Simulation summary

| crystal | space group | case | functional | remark | result |
|---|---|---|---|---|---|
| Y$_{2}$OS$_{2}$ | P2$_{1}$/c | (001) surface, film thickness 13.4 Å | DFT-LDA | - | E$_{vac}$ − E$_{CBM}$ 3.86 eV |
| Hf$_{2}$CN$_{4}$ | P$\bar{3}$m1 | (10$\bar{1}$1) surface, film thickness 11.3 Å | vdW-DF-C09 | - | calculated E$_{g}$^dir 2.821 eV |
| Mg$_{3}$Nb$_{6}$O$_{11}$ | P$\bar{3}$m1 | $\mathrm{Si_{O}}$ (next to 1 Mg and 3 Nb), sublattice concentration 1/22 | HSE06 hybrid DFT | - | calculated electronic gap between occupied and empty levels 0.000 eV |
| In$_{2}$Ga$_{3}$AlN$_{6}$ | R3 | neutral $\mathrm{Ga_{In}}$ (site 1 of 2), 24-atom supercell, elemental reference states | SevenNet-0 (machine-learned potential) | - | ΔE$_{f}$ -1.33 eV |
| LaCo$_{2}$BP | I4mm | $\mathrm{K_{La}}$, sublattice concentration 1/5 | DFT (PBEsol) | - | D(E) averaged from about 0.4 eV below to about 0.4 eV above E$_{F}$ 0.573 states/eV per atom |
| InGa$_{2}$AlP$_{2}$N$_{2}$ | P2 | - | r2SCAN meta-GGA | - | volume per atom 16.4 Å^3/atom |
| MoCu$_{5}$ | R32 | - | PET-OMat-S (machine-learned potential) | - | bulk modulus 157 GPa |
| Ta$_{2}$Mo$_{5}$ | R$\bar{3}$m | (0001) surface, film thickness 6.4 Å | r2SCAN meta-GGA | - | surface energy σ 3.22 J m-2 |
| HfPdSi | Pnma | (001) surface, film thickness 7.5 Å | DFT (PBEsol) | - | calculated band gap 0.00 eV |
| RhPdO$_{2}$ | R$\bar{3}$m | (10$\bar{1}$0) surface, film thickness 4.4 Å | HSE06 hybrid DFT | - | D(E) averaged from about 0.2 eV below to about 0.2 eV above E$_{F}$ 0.297 states/eV per atom |
| TaMn$_{2}$Fe$_{2}$Cd | C2 | - | DFT (PBEsol) | - | calculated density 11.12 g/cm³; mean NN distance 2.499 angstrom; average nearest-neighbor distance around Fe (CN = 6) 2.393 angstrom; average nearest-neighbor distance around Mn (CN = 6) 2.381 angstrom |
| TbHO2 | P21/m | (010) surface, 7.3 Å film | PBEsol+SOC | - | magnetic moment 1.48 Bohr magnetons per atom |
| Sc$_{5}$Si$_{2}$Sb | Fmmm | neutral $\mathrm{Si_{Sb}}$, cell size N$_{atoms}$ = 32 | HSE06 hybrid DFT | - | D(E) averaged from about 0.4 eV below to about 0.4 eV above E$_{F}$ 0.878 states/eV per atom |
| lithium thioantimonate (Li$_{3}$SbS$_{4}$) | I$\bar{4}$2m | $\mathrm{W_{Sb}}$, sublattice concentration 1/8 | DFT (PBEsol) | doubtful: the moment doesn't fit the electron count, so bands are partly filled on this k-mesh | cell spin magnetic moment 0.746 Bohr magnetons; largest single-site spin moment (m$_{max}$) 0.277 Bohr magnetons |
| Nb3Ge2 | P4/mbm | - | r2SCAN meta-GGA | - | lattice parameter a 6.851 angstrom; lattice constant c 3.564 angstrom |
| BaPdS2 | Cmcm | - | DFT-LDA | doubtful: it includes the strain energy of another functional's geometry | enthalpy of formation -1.36 eV/atom |
| Nb$_{2}$NiGe$_{2}$ | C2/m | (100) surface, film thickness 8.6 Å | HSE12s | - | D(E) averaged from about 0.2 eV below to about 0.2 eV above E$_{F}$ 0.417 states/eV per atom |
| Ta$_{5}$B$_{2}$P | Fmmm | $\mathrm{Co_{Ta}}$ (4-fold site), sublattice concentration 1/20 | PBEsol+SOC | - | D(E) averaged from about 0.4 eV below to about 0.4 eV above E$_{F}$ 0.306 states/eV per atom; cell spin magnetic moment 0.570 Bohr magnetons; largest single-site spin moment (m$_{max}$) 0.504 Bohr magnetons; largest single-atom μ$_{orb}$ (magnitude) 0.074 Bohr magnetons |
| HfZrBi | I4mm | neutral $\mathrm{Va_{Zr}}$, cell size N$_{atoms}$ = 27 | HSE06 hybrid DFT | - | D(E) averaged from about 0.4 eV below to about 0.4 eV above E$_{F}$ 0.485 states/eV per atom |
| In$_{2}$Ga$_{2}$S$_{3}$Se$_{3}$ | C2 | (100) surface, film thickness 9.5 Å | HSE06 hybrid DFT | doubtful: it includes the strain energy of another functional's geometry | surface energy σ 0.24 J m-2 |
| Cd$_{4}$ZnHgTe$_{6}$ | P1 | - | Stillinger-Weber (force field) | - | isotropic aggregate V$_{S}$ 1.758 km s⁻¹; Debye temperature from elastic wave velocities 182.7 K |
| MgZnSi$_{2}$O$_{6}$ | C2/c | (001) surface, film thickness 9.9 Å | HSE06 hybrid DFT | - | E$_{vac}$ − E$_{CBM}$ 3.36 eV |
| Ti4Nb4Zn | I4/mmm | neutral Nb-on-Ti antisite, 27-atom cell | r2SCAN+D3(BJ) | - | D(E) averaged from about 0.4 eV below to about 0.4 eV above E$_{F}$ 1.133 states/eV per atom |
| CaNiGa6 | P4/mmm | - | PBEsol+DMFT | - | long-time d-shell moment in the paramagnet (maximum over sites) 0.031 Bohr magnetons; maximum equal-time d-shell moment 0.959 Bohr magnetons |